Computed values

With B3LYP-D4/C-PCM, we obtain for the first transition state in the aqueous cleavage of the B-O bond of B(OH)2-OSi(OH)3 (a cluster model of borosilicate glass) by OH⁻ (4 further explicit waters, etchant at 1 mol/L, associative path; at this point: B-O forms and H transfer) an interatomic distance r(B-O) for the bond to the departing group of 1.403 Å, an imag. freq. (abs. value) of 230 1/cm, a bond-forming B–O distance of 1.913 Å and a forming bond–leaving group bond angle of 101 degrees.
Calculations on the third transition state in the aqueous cleavage of the B-O bond of B(OH)2-OSi(OH)3 (a cluster model of borosilicate glass) by OH⁻ (2 further explicit waters, etchant at 1 mol/L, associative path; at this point: B-O breaks) with B3LYP-D4/C-PCM yield an interatomic distance r(B-O) for the bond to the departing group of 2.155 Å and an imag. freq. (abs. value) of 184 1/cm.